{"formula": "C2H4FNS", "sg": "P-1, triclinic", "xc": "SevenNet-0+D3(BJ) (machine-learned potential)", "atomic volume [Å³/atom]": 10.2}